Computed values

Task: estimate the a learned potential, on a structure that the potential relaxed and DFT didn't result for F2NbO3Sc (Cm).
Answer: volume of the MLFF-optimized structure without DFT optimization 14.40 Å³/atom, energy of formation ΔE_f from a machine-learned interatomic potential at the geometry optimized with that potential rather than DFT -3.452 eV/atom and energy relative to competing phases from a machine-learning potential, on a geometry optimized with the potential but not with DFT 97 meV/atom

Task: estimate the r2SCAN, from the Fermi surface result for B2CsPd6 (P-31m).
Answer: average unscreened plasma frequency 4.85 eV

Task: estimate the an independent-particle absorption spectrum (r2SCAN+rVV10, shifted to HSE06's gap) result for Cs4SeTe3Zr (R3c).
Answer: Δn(589 nm) 0.080, n(589 nm) 2.29 and calculated absorption onset offset E_onset − E_g 0.00 eV

Task: estimate the at 0 K, r2SCAN+rVV10 result for MoO5Te (P21).
Answer: largest component of the clamped Pockels tensor 21.46 pm/V, maximum n³r (clamped) 249.9 pm/V and clamped n³r/ε in the optimal direction (ε parallel to the applied field) 11.78 pm/V

Q: What does time-dependent LDA give for Cs2TiCl6 (Fm-3m)?
A: The main EELS peak energy (TDDFT) is 22.7 eV.

Q: What does r2SCAN meta-GGA give for LiAlMo2O8 (P2) (remark: without LO-TO splitting)?
A: The top zone-centre optical mode is 915 cm^-1.

Task: estimate the r2SCAN meta-GGA result for Cd3InLaSe5 (P3m1).
Answer: volume per atom 30 Å³/atom

Q: What does DD-r2SCANH with spin-orbit coupling give for HgO4Sc2 (Fd-3m)?
A: The DD-r2SCANH minimum direct gap minus fundamental gap is 0.00 eV.

Task: estimate the HSE06 hybrid DFT result for CdNa2S4Ti (I-4).
Answer: calculated lowest direct bandgap 3.31 eV

Task: estimate the r2SCAN meta-GGA result for Al4GaO20Sb5 (Cmmm).
Answer: m_h* along the heaviest direction 2.63 m_0, energy separation to the next band at the valence band maximum 0.32 eV, minimum energy separation to the next conduction band for states near the CBM 0.58 eV, closest approach in energy of the top valence band to the next lower band around the VBM 0.08 eV, energy of the lowest opposite-spin conduction state above the conduction band minimum 0.00 eV and magnitude of the exchange splitting of the valence band edge 0.00 eV

Q: What does r2SCAN+rVV10 give for BiSe2Ta (P-6m2) (wavelength: 633, thickness: 10)?
A: The lowest of the three principal plasma energies is 1.79 eV, the reflectivity at 633 nm is 38 %, the plasmonic figure of merit −ε′/ε″ at 633 nm is 0.00, the perceptual lightness L* is 65, the red–green coordinate a* is 7 and the CIE 1976 colour parameter b* is -10.

Task: estimate the HSE06 hybrid DFT result for AlGaGeO5 (C2/m).
Answer: net magnetization 0.0 μB/atom

Task: estimate the r2SCAN+U+rVV10 result for Br3CsMn (P63/mmc).
Answer: electron DOS mass 2.89 m_0, minimum energy separation to the next conduction band for states near the CBM 0.00 eV, effective electron mass m_n* in the direction of lowest mass 2.70 m_0, m*_e along the heaviest axis 18.72 m_0, CB to CB+1 separation ΔE at the CBM k-point 0.14 eV and valence-band DOS effective mass 6.30 m_0

Task: estimate the a fit to the RPA's screening (on r2SCAN's bands) result for F3IPb2 (P4/nmm).
Answer: screening wavenumber 1.22 Å⁻¹

Task: estimate the r2SCAN+rVV10 result for BaHgO2 (R-3m).
Answer: calculated Kane energy at the minimum direct band gap 0.00 eV

Task: estimate the r2SCAN meta-GGA result for Sr2Pt (R-3m).
Answer: formation energy -0.7 eV/atom

Q: What does r2SCAN meta-GGA give for Br3Na4PZn (P63/mmc)?
A: The calculated lowest direct bandgap is 1.91 eV.

Q: What does r2SCAN+rVV10 give for CNaSY (C2/m)?
A: The net magnetization is 0.0 μB/atom.

Task: estimate the HSE06 hybrid DFT result for HgI4Na2 (P-4m2).
Answer: calculated band gap E_g 2.2 eV

Task: estimate the r2SCAN meta-GGA result for LaInSiS4 (Pna21).
Answer: net magnetization 0.0 μB/atom

Task: estimate the DFT (PBEsol) result for Li2IrPt (Imm2).
Answer: minimum eigenvalue of the electron-phonon resistivity tensor ρ_e-ph at 300 K 4.81 μΩ cm, ratio of the resistivity along the least conductive direction to that along the most conductive 66.45 and line resistivity at 8 nm linewidth and 300 K (square cross-section) 7.4 μΩ cm

Q: What does r2SCAN+rVV10 give for CsCu3Te2 (P-3m1)?
A: The formation energy is -0.3 eV/atom.

Q: What does DFT (PBEsol) give for HfO35Ta15 (Amm2)?
A: The formation energy is -2.8 eV/atom.

Task: estimate the r2SCAN+rVV10 result for Zr2BBr2 (R-3m).
Answer: volume per atom 21 Å³/atom

Q: What does r2SCAN+D4 give for GeO(SO4) (C2/c) (remark: without LO-TO splitting)?
A: The top zone-centre optical mode is 1174 cm^-1.

Q: What does r2SCAN meta-GGA give for RhSbZr (Pnma)?
A: The net magnetization is 0.0 μB/atom.

Task: estimate the r2SCAN+rVV10, from the optical spectrum result for BiLiNb2S4 (R-3m).
Answer: plasma frequency of the conduction electrons 4.02 eV

Task: estimate the r2SCAN meta-GGA result for ordered Sn0.5Ge0.5O2 (P2/c).
Answer: calculated band gap E_g 2.4 eV

Q: What does r2SCAN meta-GGA give for AlGaRu (P4/nmm)?
A: The net magnetization is 0.0 μB/atom.

Q: What does r2SCAN meta-GGA give for Mg6N2PSb (I4/mmm)?
A: The volumetric mass density is 3.53 g/cc, the energy above the convex hull of competing phases is 20 meV/atom and the crystal binding energy relative to isolated atoms is 3.38 eV/atom.

Task: estimate the r2SCAN meta-GGA result for CMo2Zr (I4/mmm).
Answer: net magnetization 0.0 μB/atom

Task: estimate the DFT (PBEsol) result for CoGe3Th (I4mm).
Answer: volumetric mass density 9.52 g/cc and electronic density of states at the Fermi level N(E_F) 0.32 per eV per atom